DFT results

PBE+D3(BJ) run on tetragonal BiInCs2Br5Cl (I4mm, #107) (remark: doubtful: it includes the strain energy of another functional's geometry) finished: Cs2InBiCl6–Cs2InBiBr6 mixing energy (Fm-3m endmembers as reference) = 1.163 meV/atom
PET-OMat-S (machine-learned potential) run on Cs2InBiBr4Cl2 (I4/mmm) (remark: doubtful: the cell and its end members may not have kept one structure) finished: Cs2InBiCl6–Cs2InBiBr6 mixing energy (Fm-3m endmembers as reference) = 0.720 meV/atom